Relaxed structures from a DFT study of these cases:
- a Si vacancy with added 2 H near the interface of Si3N4 on Si(001)
- a Si vacancy near the interface of Si3N4 on Si(001)

They can include metastable forms and reference structures, such as a clean host or a free molecule. Learned potentials proposed many of the starting structures, and made any amorphous part.

A periodic cell (H20N72Si162), relaxed in r2SCAN:
254
Lattice="11.5491 0 0 0 11.5491 0 0.5542 0.4135 28.1478" pbc="T T T"
N 6.868 3.536 0.033
Si 6.567 8.953 0.039
N 11.408 5.032 0.11
N 6.564 10.64 0.127
H 0.107 6 0.279
N 4.042 3.933 0.473
N 4.161 0.223 0.58
Si 9.72 0.462 0.794
Si 9.922 4.566 0.984
Si 9.724 8.476 0.966
Si 2.484 3.456 1.15
Si 5.646 3.798 1.215
Si 2.552 11.515 1.238
Si 2.817 7.719 1.324
Si 5.651 11.412 1.414
Si 5.214 7.834 1.542
Si 9.969 2.371 2.216
Si 2.126 5.659 2.343
Si 9.772 6.397 2.379
Si 5.886 5.808 2.507
Si 9.635 10.208 2.483
Si 5.996 1.914 2.576
Si 2.164 9.63 2.572
Si 2.268 1.8 2.706
Si 5.717 9.674 2.929
Si 8.04 2.156 3.721
Si 0.185 6.051 3.701
Si 0.201 2.142 3.786
Si 7.875 6.047 3.769
Si 0.1 9.875 3.765
Si 3.966 5.767 3.885
Si 7.828 9.841 3.948
Si 4.148 1.923 4.052
Si 3.839 9.727 4.216
Si 0.183 4.101 5.108
Si 7.93 4.072 5.111
Si 0.167 7.919 5.142
Si 0.165 0.215 5.19
Si 7.894 0.262 5.221
Si 7.852 7.88 5.239
Si 4.045 3.919 5.295
Si 3.947 7.693 5.314
Si 4.003 0.113 5.489
Si 9.827 4.046 6.511
Si 9.809 0.168 6.594
Si 2.063 4.021 6.559
Si 6.019 4.02 6.551
Si 2.02 7.838 6.612
Si 5.928 7.831 6.591
Si 9.808 7.848 6.551
Si 2.012 0.192 6.684
Si 6.011 0.175 6.675
Si 9.811 2.136 7.911
Si 5.963 5.92 7.945
Si 9.813 5.933 7.932
Si 9.805 9.758 7.946
Si 2.037 2.141 7.981
Si 5.974 2.134 7.969
Si 2.055 5.921 7.954
Si 5.968 9.746 7.965
Si 2.065 9.758 7.972
Si 4.009 2.141 9.286
Si 7.904 2.132 9.305
Si 11.685 2.137 9.344
Si 4.01 5.942 9.277
Si 7.879 5.928 9.295
Si 11.712 5.916 9.332
Si 7.879 9.726 9.328
Si 11.713 9.732 9.349
Si 4.019 9.76 9.299
Si 4.014 0.17 10.585
Si 7.887 0.167 10.596
Si 11.709 0.163 10.623
Si 7.87 4.043 10.698
Si 11.716 4.045 10.736
Si 3.997 4.055 10.671
Si 4.017 7.83 10.688
Si 7.877 7.8 10.713
Si 11.727 7.802 10.739
Si 2.104 0.189 11.947
Si 5.94 0.197 11.921
Si 5.908 4.057 12.037
Si 9.789 11.661 11.965
Si 2.116 4.067 12.089
Si 9.783 4.07 12.064
Si 2.123 7.804 12.111
Si 5.931 7.777 12.075
Si 9.788 7.767 12.089
Si 9.783 2.066 13.239
Si 6.037 9.818 13.239
Si 2.129 2.085 13.339
Si 5.877 2.09 13.321
Si 9.805 9.738 13.338
Si 2.065 9.835 13.307
Si 2.144 5.912 13.598
Si 5.89 5.876 13.554
Si 9.794 5.907 13.57
Si 7.85 2.014 14.538
Si 4.076 9.9 14.511
Si 11.696 2.07 14.56
Si 7.883 9.704 14.687
Si 11.708 9.758 14.704
Si 3.985 2.209 14.825
Si 7.818 5.82 14.917
Si 11.746 5.918 14.954
Si 4.042 5.862 15.105
Si 4.356 11.748 15.886
Si 7.928 11.703 15.911
Si 11.629 11.75 15.927
Si 4.165 8.138 15.965
Si 7.873 3.726 16.096
Si 11.721 3.822 16.089
Si 7.807 7.832 16.16
Si 11.855 7.949 16.225
H 1.443 0.293 16.521
Si 3.951 3.796 16.642
H 9.628 9.787 17.098
Si 9.757 0.708 17.321
Si 9.817 3.173 17.297
Si 9.775 8.306 17.314
Si 2.397 8.56 17.373
Si 6.113 11.661 17.45
Si 5.941 8.481 17.472
Si 6.167 3.209 17.651
H 2.201 10.928 17.717
Si 1.724 3.302 17.797
N 6.149 10.087 18.189
N 2.251 10.068 18.256
N 6.317 1.522 18.471
N 1.454 1.799 18.498
N 2.765 7.347 18.549
N 5.656 7.332 18.737
H 6.387 6.632 18.832
N 9.804 4.009 18.885
N 1.294 4.627 18.947
H 11.577 7.218 18.94
H 6.859 10.034 18.932
N 6.645 4.318 18.953
Si 4.177 6.793 19.416
N 11.187 9.923 19.42
N 4.007 5.066 19.456
Si 9.993 11.191 19.452
Si 1.36 7.313 19.568
Si 9.877 8.744 19.616
Si 8.229 4.071 19.682
Si 11.334 4.273 19.788
Si 1.325 10.164 19.752
Si 0.805 1.437 20.012
N 8.799 10.103 20.127
Si 6.436 1.679 20.243
Si 5.361 4.278 20.201
N 10.699 0.885 20.319
Si 2.441 4.888 20.286
N 1.663 8.738 20.543
H 10.068 1.641 20.561
N 7.83 2.63 20.635
N 5.107 2.68 20.699
N 0.511 2.98 20.715
N 1.649 11.561 20.755
N 1.754 6.341 20.867
H 4.022 10.244 20.875
N 9.319 7.783 20.979
N 8.383 5.068 21.089
H 6.138 8.634 21.075
N 4.176 7.162 21.187
N 10.94 5.105 21.295
N 6.011 0.559 21.526
Si 2.602 7.74 21.536
H 6.52 5.765 21.61
Si 8.376 9.233 21.593
N 5.78 5.077 21.678
Si 9.592 6.172 21.683
N 6.648 9.23 21.726
N 3.092 4.37 21.83
N 4.004 10.393 21.887
Si 8.296 3.613 22.009
Si 11.249 3.53 22.081
Si 4.885 1.789 22.166
Si 4.285 5.692 22.22
Si 2.657 11.477 22.203
Si 5.713 10.569 22.298
N 3.175 1.576 22.384
N 9.783 2.809 22.402
H 11.61 8.762 22.475
H 11.026 11.618 22.8
Si 2.5 3.105 22.85
N 11.321 7.984 23.057
N 2.429 8.086 23.123
N 8.981 9.557 23.23
N 0.818 3.059 23.251
N 9.28 6.441 23.419
N 7.984 3.828 23.723
N 5.447 2.036 23.822
Si 9.828 8.1 23.829
N 2.102 10.844 23.797
N 10.9 11.548 23.811
N 8.228 0.956 23.863
Si 9.101 2.432 23.917
N 4.222 5.949 23.926
Si 1.119 7.437 23.934
N 6.064 10.822 24.009
N 1.362 5.794 24.106
Si 9.241 11.096 24.177
H 4.44 7.926 24.251
Si 2.678 9.26 24.317
Si 6.594 0.884 24.446
N 3.088 3.53 24.388
H 0.596 5.283 24.535
Si 8.391 5.348 24.483
N 4.31 8.827 24.702
Si 2.829 5.203 24.754
Si 0.81 11.546 24.767
Si 11.978 2.745 24.862
N 7.04 6.314 24.896
Si 5.496 5.644 25.027
N 10.269 2.52 25.093
Si 4.473 2.799 25.074
N 1.418 8.438 25.332
Si 5.565 9.774 25.292
N 1.296 1.488 25.545
N 10.106 8.402 25.556
N 5.247 4.142 25.801
N 11.944 4.087 25.924
N 8.82 10.844 25.857
N 9.119 4.91 26.017
N 11.896 10.718 26.142
N 6.583 1.01 26.193
N 3.932 1.734 26.323
Si 10.301 3.739 26.26
N 6.99 8.846 26.291
Si 11.674 9.04 26.259
Si 8.83 9.231 26.354
N 2.817 5.338 26.498
Si 6.767 7.082 26.453
N 4.758 10.581 26.531
N 5.193 6.523 26.583
Si 2.312 1.719 26.943
Si 5.043 0.636 27.004
H 4.033 10.044 26.988
Si 8.009 11.941 27.031
Si 4.445 5.063 27.078
Si 1.42 4.578 27.172
H 10.239 3.275 27.645
Si 8.585 5.096 27.686
N 7.786 6.591 27.705
Si 12.005 11.079 27.818
N 9.037 1.333 27.906
N 2.06 3.181 27.949
H 2.986 8.314 28.042
N 11.612 9.253 28.029
N 2.044 11.883 27.997
H 7.764 2.982 28.121
H 8.388 7.32 28.076
N 8.851 9.005 28.065

A periodic cell (H20N72Si162), relaxed in r2SCAN:
254
Lattice="11.5491 0 0 0 11.5491 0 0.5542 0.4135 28.1478" pbc="T T T"
N 6.856 3.553 0.017
N 11.391 5.066 0.103
Si 6.564 8.975 0.061
N 6.548 10.661 0.124
H 0.101 6.023 0.31
N 4.035 3.962 0.461
N 4.15 0.249 0.573
Si 9.708 0.472 0.817
Si 9.915 4.577 0.987
Si 9.723 8.483 0.972
Si 2.479 3.486 1.152
Si 5.64 3.811 1.21
Si 2.542 11.536 1.237
Si 2.822 7.724 1.322
Si 5.636 11.429 1.417
Si 5.216 7.834 1.546
Si 9.969 2.376 2.226
Si 2.129 5.667 2.35
Si 9.768 6.397 2.388
Si 5.89 5.807 2.514
Si 9.636 10.203 2.495
Si 5.995 1.923 2.573
Si 2.166 9.634 2.565
Si 2.271 1.813 2.701
Si 5.717 9.678 2.928
Si 8.039 2.141 3.727
Si 0.187 6.035 3.707
Si 0.206 2.126 3.789
Si 7.877 6.029 3.782
Si 0.107 9.854 3.771
Si 3.972 5.75 3.891
Si 7.827 9.819 3.956
Si 4.15 1.908 4.053
Si 3.84 9.707 4.217
Si 7.939 4.048 5.122
Si 0.197 4.078 5.109
Si 0.18 0.191 5.191
Si 7.903 0.238 5.225
Si 0.174 7.893 5.154
Si 4.056 3.897 5.3
Si 3.954 7.672 5.322
Si 7.857 7.856 5.253
Si 4.014 0.091 5.488
Si 9.847 4.003 6.511
Si 9.825 0.125 6.592
Si 2.076 3.983 6.565
Si 6.028 3.984 6.56
Si 2.03 7.796 6.624
Si 5.934 7.791 6.608
Si 9.815 7.803 6.566
Si 6.021 0.138 6.681
Si 2.026 0.153 6.688
Si 9.842 2.088 7.906
Si 9.829 5.872 7.941
Si 2.059 2.098 7.985
Si 5.994 2.093 7.976
Si 2.069 5.872 7.968
Si 5.975 5.873 7.962
Si 2.081 9.717 7.979
Si 5.982 9.708 7.976
Si 9.821 9.715 7.953
Si 4.028 2.081 9.294
Si 7.94 2.071 9.293
Si 11.711 2.073 9.35
Si 7.899 5.841 9.305
Si 11.729 5.849 9.347
Si 4.022 5.875 9.299
Si 4.034 9.709 9.31
Si 7.899 9.672 9.337
Si 11.731 9.678 9.356
Si 11.743 11.65 10.637
Si 4.037 11.663 10.603
Si 7.919 11.67 10.596
Si 7.887 3.949 10.718
Si 4.013 3.978 10.695
Si 7.917 7.72 10.697
Si 11.751 7.739 10.743
Si 4.039 7.771 10.696
Si 11.737 3.969 10.752
Si 5.981 11.677 11.918
Si 5.981 7.68 12.044
Si 9.82 11.616 11.969
Si 2.131 11.659 11.975
Si 5.921 3.887 12.065
Si 2.131 3.95 12.119
Si 9.808 3.989 12.085
Si 2.142 7.74 12.119
Si 9.819 7.722 12.096
Si 6.12 9.722 13.178
Si 9.797 1.995 13.285
Si 9.868 9.7 13.344
Si 2.134 9.754 13.342
Si 5.79 1.938 13.423
Si 2.107 1.977 13.41
Si 5.956 5.749 13.498
Si 2.179 5.821 13.579
Si 9.838 5.851 13.565
Si 4.217 9.741 14.44
Si 7.827 1.936 14.535
Si 11.687 1.927 14.654
Si 7.939 9.678 14.667
Si 11.753 9.823 14.724
Si 7.861 5.762 14.903
Si 3.88 1.81 14.978
Si 4.117 5.649 15.017
Si 11.796 5.883 14.956
Si 4.404 7.882 15.782
Si 7.84 11.652 15.94
Si 7.859 3.669 16.075
Si 11.706 3.775 16.081
Si 7.909 7.793 16.124
Si 0.421 7.965 16.162
Si 4.024 11.247 16.217
Si 11.728 11.704 16.151
Si 3.967 3.627 16.575
Si 2.658 8.554 17.046
H 9.721 9.768 17.134
Si 9.691 0.672 17.236
N 2.833 10.305 17.193
H 1.921 10.803 17.212
Si 9.795 3.147 17.29
Si 9.878 8.274 17.275
Si 6.055 8.402 17.435
Si 6.039 11.567 17.417
Si 6.152 3.137 17.635
Si 1.762 3.427 17.766
H 1.642 1.104 17.982
N 6.166 9.993 18.195
N 6.263 1.471 18.47
N 2.95 7.58 18.488
N 1.522 1.88 18.636
H 6.402 6.46 18.684
N 5.805 7.284 18.747
H 11.744 7.488 18.792
N 9.781 4.043 18.87
N 6.619 4.304 18.92
N 1.288 4.677 18.949
H 6.9 9.952 18.912
N 4.003 5.166 19.436
Si 4.279 6.882 19.389
Si 1.514 7.561 19.412
Si 9.855 11.25 19.38
N 11.108 9.976 19.496
Si 9.763 8.742 19.589
Si 8.202 4.089 19.657
Si 11.294 4.36 19.761
Si 0.676 1.509 20.11
N 8.723 10.118 20.107
Si 6.4 1.7 20.212
Si 5.338 4.319 20.163
Si 2.437 5.05 20.243
N 10.587 0.934 20.276
Si 0.95 10.256 20.32
N 1.896 8.961 20.429
H 9.956 1.698 20.506
N 7.805 2.651 20.623
N 5.08 2.728 20.685
N 0.438 3.056 20.691
N 1.769 6.551 20.734
H 3.963 10.38 20.91
N 9.252 7.818 20.978
N 1.475 11.692 21
N 8.363 5.095 21.068
H 6.102 8.712 21.07
N 4.221 7.249 21.18
N 10.934 5.198 21.276
N 5.996 0.616 21.534
Si 2.664 7.85 21.502
H 6.509 5.791 21.581
Si 8.326 9.272 21.603
N 5.76 5.111 21.653
Si 9.548 6.215 21.668
N 3.027 4.504 21.8
N 6.604 9.281 21.751
N 3.973 10.501 21.925
Si 8.263 3.645 21.992
Si 11.216 3.621 22.072
Si 4.897 1.862 22.169
Si 4.288 5.766 22.203
Si 5.698 10.638 22.317
Si 2.678 11.596 22.338
N 3.178 1.684 22.386
N 9.765 2.868 22.389
H 11.561 8.992 22.712
Si 2.485 3.216 22.826
H 10.996 11.739 22.822
N 11.294 8.07 23.044
N 2.393 8.194 23.078
N 0.804 3.132 23.221
N 8.957 9.598 23.228
N 9.277 6.477 23.41
N 7.962 3.87 23.711
N 5.441 2.088 23.828
Si 9.8 8.135 23.836
N 10.887 11.573 23.823
N 8.221 1.006 23.865
Si 9.089 2.487 23.909
N 4.216 6.017 23.911
Si 1.104 7.505 23.903
N 2.109 10.92 23.863
N 6.056 10.877 24.023
N 1.355 5.866 24.083
H 4.441 7.974 24.225
Si 9.217 11.136 24.186
Si 2.677 9.313 24.333
N 3.079 3.605 24.365
Si 6.588 0.938 24.461
H 0.597 5.368 24.547
Si 8.379 5.383 24.481
Si 2.821 5.277 24.749
N 4.307 8.871 24.683
Si 11.979 2.814 24.842
Si 0.781 11.605 24.805
N 7.034 6.357 24.889
Si 5.486 5.697 25.021
N 10.272 2.577 25.066
Si 4.453 2.853 25.07
N 1.404 8.496 25.309
Si 5.562 9.813 25.299
N 1.277 1.552 25.543
N 10.09 8.443 25.555
N 5.228 4.194 25.789
N 11.941 4.154 25.903
N 8.797 10.878 25.857
N 9.107 4.941 26.009
N 6.573 1.058 26.203
N 11.863 10.761 26.159
N 3.915 1.78 26.311
Si 10.301 3.783 26.25
N 6.98 8.88 26.287
Si 11.66 9.079 26.263
Si 8.813 9.267 26.362
N 2.806 5.394 26.491
Si 6.763 7.12 26.454
N 4.733 10.626 26.516
N 5.185 6.569 26.575
Si 2.298 1.762 26.949
Si 7.995 0.424 27.044
Si 5.027 0.679 27.002
H 4.051 10.074 27.02
Si 4.436 5.11 27.077
Si 1.412 4.626 27.168
H 10.247 3.283 27.621
Si 8.575 5.116 27.685
N 7.783 6.616 27.696
Si 11.992 11.106 27.841
N 9.037 1.35 27.913
N 2.05 3.225 27.938
H 3 8.308 28.035
N 11.61 9.268 28.027
N 2.032 11.918 27.99
H 7.76 3.002 28.113
H 8.38 7.34 28.085
N 8.847 9.032 28.067

A periodic cell (H20N72Si162, charge +2), relaxed in r2SCAN:
254
Lattice="11.5491 0 0 0 11.5491 0 0.5542 0.4135 28.1478" pbc="T T T"
N 6.869 3.535 0.029
Si 6.566 8.956 0.037
N 11.413 5.024 0.11
N 6.57 10.646 0.131
H 0.094 6.001 0.256
N 4.041 3.93 0.469
N 4.162 0.223 0.581
Si 9.726 0.453 0.792
Si 9.926 4.558 0.976
Si 9.725 8.47 0.957
Si 2.485 3.453 1.143
Si 5.646 3.798 1.21
Si 2.554 11.52 1.236
Si 2.818 7.721 1.321
Si 5.652 11.415 1.414
Si 5.215 7.833 1.538
Si 9.97 2.365 2.225
Si 2.13 5.66 2.343
Si 9.771 6.393 2.38
Si 5.888 5.807 2.503
Si 9.638 10.192 2.491
Si 5.999 1.917 2.578
Si 2.165 9.628 2.577
Si 2.273 1.804 2.711
Si 5.719 9.668 2.931
Si 8.041 2.156 3.726
Si 0.188 6.047 3.694
Si 0.208 2.14 3.787
Si 7.875 6.047 3.766
Si 0.101 9.876 3.765
Si 3.971 5.764 3.884
Si 7.825 9.846 3.951
Si 4.154 1.925 4.054
Si 3.839 9.732 4.219
Si 0.188 4.104 5.112
Si 7.934 4.075 5.115
Si 0.17 7.916 5.143
Si 0.17 0.216 5.192
Si 7.899 0.265 5.227
Si 7.856 7.878 5.242
Si 4.053 3.921 5.302
Si 3.96 7.687 5.316
Si 4.01 0.114 5.494
Si 9.833 4.046 6.511
Si 9.81 7.853 6.55
Si 9.815 0.17 6.595
Si 2.071 4.022 6.561
Si 6.029 4.021 6.558
Si 2.025 7.844 6.608
Si 5.938 7.832 6.599
Si 2.016 0.196 6.684
Si 6.018 0.176 6.68
Si 9.822 2.138 7.912
Si 9.823 5.936 7.932
Si 9.816 9.763 7.947
Si 2.046 2.143 7.98
Si 5.982 2.133 7.975
Si 2.066 5.924 7.953
Si 5.974 5.918 7.961
Si 5.977 9.749 7.972
Si 2.076 9.762 7.968
Si 4.015 2.141 9.287
Si 7.917 2.133 9.305
Si 11.694 2.139 9.342
Si 4.015 5.947 9.283
Si 7.902 5.931 9.302
Si 11.719 5.923 9.331
Si 7.891 9.73 9.331
Si 11.722 9.736 9.345
Si 4.024 9.761 9.299
Si 4.024 0.17 10.585
Si 7.902 0.171 10.604
Si 11.729 0.165 10.617
Si 7.887 4.034 10.705
Si 11.73 4.045 10.732
Si 4.004 4.052 10.669
Si 4.022 7.836 10.691
Si 7.893 7.812 10.72
Si 11.744 7.81 10.736
Si 2.114 0.188 11.947
Si 5.951 0.202 11.919
Si 5.922 4.064 12.024
Si 9.816 11.663 11.966
Si 2.123 4.064 12.088
Si 9.809 4.067 12.072
Si 2.127 7.812 12.118
Si 5.938 7.785 12.069
Si 9.811 7.773 12.091
Si 6.038 9.821 13.232
Si 2.164 2.079 13.34
Si 5.882 2.103 13.305
Si 9.807 2.052 13.261
Si 2.096 9.845 13.32
Si 9.82 9.755 13.352
Si 5.899 5.883 13.535
Si 2.151 5.911 13.59
Si 9.793 5.908 13.562
Si 7.854 2.023 14.525
Si 4.098 9.93 14.524
Si 11.758 2.058 14.6
Si 7.885 9.7 14.677
Si 11.75 9.736 14.736
Si 4.013 2.185 14.815
Si 7.817 5.832 14.907
Si 11.744 5.912 14.933
Si 4.053 5.881 15.083
Si 4.171 8.145 15.947
Si 7.872 11.702 15.883
Si 11.346 11.735 15.877
Si 4.258 11.745 15.965
Si 7.854 3.74 16.078
Si 11.699 3.83 16.094
Si 7.8 7.838 16.155
Si 11.837 7.909 16.234
Si 3.993 3.819 16.587
H 9.647 9.782 17.097
Si 9.785 3.196 17.295
Si 9.761 8.299 17.32
Si 2.381 8.529 17.335
Si 9.644 0.735 17.359
Si 6.071 11.666 17.442
Si 5.934 8.489 17.468
H 1.874 10.803 17.493
Si 6.166 3.209 17.653
Si 1.793 3.454 17.739
H 2.254 1.168 18.189
N 2.123 10.075 18.16
N 6.134 10.094 18.185
N 6.305 1.528 18.462
N 1.615 1.87 18.549
N 2.778 7.359 18.537
N 5.663 7.334 18.729
H 6.405 6.648 18.839
N 9.79 4.032 18.876
N 6.635 4.324 18.948
N 1.289 4.641 18.946
H 11.595 7.244 18.924
H 6.826 10.045 18.943
N 3.998 5.07 19.447
Si 4.188 6.798 19.409
N 11.151 9.923 19.445
Si 9.953 11.174 19.463
Si 1.375 7.337 19.556
Si 9.841 8.735 19.626
Si 8.213 4.082 19.683
Si 1.289 10.162 19.723
Si 11.312 4.304 19.776
Si 0.8 1.435 20.065
N 8.768 10.102 20.142
N 10.689 0.92 20.233
Si 6.431 1.679 20.238
Si 5.351 4.28 20.199
Si 2.444 4.913 20.297
H 10.059 1.677 20.479
N 1.706 8.767 20.51
N 7.828 2.63 20.622
N 5.1 2.68 20.691
N 0.503 2.99 20.674
N 1.645 11.568 20.721
N 1.749 6.366 20.858
H 4.028 10.259 20.862
N 9.294 7.779 20.981
N 8.381 5.067 21.091
H 6.113 8.613 21.104
N 4.18 7.166 21.178
N 10.938 5.11 21.285
N 6.006 0.557 21.517
Si 2.615 7.76 21.529
H 6.522 5.76 21.608
Si 8.352 9.223 21.612
N 5.775 5.079 21.672
Si 9.582 6.174 21.691
N 6.628 9.221 21.738
N 3.086 4.379 21.826
N 3.997 10.396 21.874
Si 8.295 3.607 22.005
Si 11.246 3.53 22.066
Si 4.885 1.789 22.162
Si 4.288 5.701 22.223
Si 2.66 11.477 22.204
Si 5.707 10.57 22.302
N 3.167 1.579 22.364
N 9.785 2.799 22.383
H 11.601 8.799 22.512
Si 2.504 3.11 22.849
H 11.026 11.583 22.801
N 11.314 7.983 23.042
N 2.424 8.094 23.112
N 0.819 3.052 23.226
N 8.974 9.551 23.234
N 9.284 6.436 23.421
N 7.991 3.822 23.715
N 5.442 2.036 23.817
Si 9.828 8.095 23.834
N 2.094 10.845 23.782
N 10.896 11.538 23.811
N 8.226 0.953 23.856
Si 9.106 2.425 23.907
N 4.221 5.954 23.924
Si 1.115 7.436 23.922
N 6.059 10.826 24.008
N 1.36 5.793 24.095
Si 9.234 11.092 24.179
H 4.437 7.928 24.252
Si 2.674 9.26 24.315
Si 6.593 0.886 24.444
N 3.085 3.532 24.384
H 0.596 5.29 24.538
Si 8.39 5.342 24.483
N 4.306 8.833 24.695
Si 11.983 2.747 24.849
Si 2.826 5.208 24.752
Si 0.807 11.547 24.766
N 7.041 6.313 24.892
Si 5.497 5.646 25.025
N 10.275 2.518 25.079
Si 4.472 2.801 25.073
N 1.414 8.439 25.319
Si 5.564 9.774 25.293
N 1.299 1.489 25.534
N 10.106 8.402 25.556
N 5.245 4.143 25.796
N 11.946 4.087 25.913
N 8.82 10.845 25.857
N 9.118 4.904 26.014
N 11.902 10.716 26.141
N 6.585 1.013 26.191
N 3.933 1.734 26.32
Si 10.304 3.735 26.252
N 6.99 8.847 26.289
Si 11.674 9.038 26.255
Si 8.829 9.231 26.353
N 2.816 5.339 26.494
Si 6.769 7.082 26.451
N 4.76 10.581 26.534
N 5.194 6.523 26.581
Si 2.313 1.718 26.938
Si 5.045 0.637 27.002
H 4.035 10.045 26.992
Si 8.011 11.943 27.029
Si 4.445 5.064 27.075
Si 1.421 4.575 27.165
H 10.237 3.272 27.639
Si 8.584 5.094 27.68
N 7.788 6.591 27.702
Si 12.011 11.072 27.818
N 9.046 1.329 27.908
N 2.06 3.179 27.943
H 2.985 8.317 28.04
N 11.615 9.247 28.025
N 2.043 11.885 27.999
H 7.757 2.98 28.11
H 8.39 7.319 28.077
N 8.851 9.008 28.065
